At the PET-OMAD-S+D3(BJ) (machine-learned potential) level, BiSbSeTe<sub>2</sub> in C2/m, monoclinic shows a lowest ω<sub>opt</sub>(Γ) (< 0 if imaginary) of 40.02 cm-1.